crystal & symmetry & case & theory & calculated E_gap [eV] & measured \\
\hline
K3H2F & I4/mmm & - & vdW-DF-cx & 4.0 & - \\
CaZn2PCl3 & Pm & on the lattice of CaZn2PBr3 & GW (G0W0@HSE06) & 4.1 & - \\
MoGeO2 & No. 166 & - & HSE06 hybrid DFT & 0.0 & - \\
MoVC & No. 122 & - & r2SCAN meta-GGA & 0.0 & MoVC (hexagonal): band gap 0 eV (a metal, no gap) \\